Calculated properties

CoSbS (space group P213) was studied in r2SCAN+rVV10, where its incompressibility equals 125 GPa.

Within r2SCAN+rVV10, K2GeH6 (space group Fm-3m) is found to have an incompressibility of 21 GPa.

columbite-type CdV2O6 was studied in r2SCAN meta-GGA, where its incompressibility equals 134 GPa.

BeGeP2 (space group I-42d) was studied in r2SCAN meta-GGA, where its incompressibility equals 91 GPa.